| compound | system | functional | remark | result |
|---|---|---|---|---|
| aqueous cleavage of the Ga-N bond of [Ga(OH)3-NH2]⁻ (a cluster model of GaN in an alkali) by water | pure-water hydrolysis, 3 explicit water molecules added | LC-ωPBE-D3(BJ)/SMD//B3LYP-D4 | this method missed its lab check; the metal has fewer neighbors than in many solids, so may react far more easily than its film; the metal may hold too few waters; ωB97M-V's barriers on metals are below measured ones | ΔG‡(25 °C, largest rise from reactants or any earlier minimum) 4.5 kJ mol⁻¹; log10 k (Eyring, per bond, k in s⁻¹, 25 °C, pure water) 12.0 |
| aqueous cleavage of the Si-H bond of SiH(SiH3)2-H (a cluster model of silicon) by OH⁻ with N(CH3)4⁺ | 3 extra explicit H2O, [preassociated etchant] = 1 M, associative alternative to the lowest-energy path found | PBE0-D3(BJ)/SMD//B3LYP-D4 | this method missed its lab check | ΔG‡(25 °C, largest rise from reactants or any earlier minimum) 76.2 kJ mol⁻¹ |